Calculated properties

Formula, Case, Theory, Remark, "log10(k∞,max/s⁻¹) at 200 °C", "log10(k∞,max/s⁻¹) at 300 °C", "log10(k∞,max/s⁻¹) at 400 °C"
gas-phase reaction Hf(NMe2)3(Me-amd) → Hf(NMe2)3 + Me-amd, "Me-amd: N,N'-dimethylacetamidinato", a collision-limit estimate on CCSD(T)//PBE0-D3(BJ), not checked against measurements; the program warned about an electronic state, -32.8, -23.6, -17.1
gas-phase reaction MoCl5(NH3) → MoCl5 + NH3, -, a collision-limit estimate on r²SCAN-D4//PBE0-D3(BJ), not checked against measurements, 6.4, 8.3, 9.6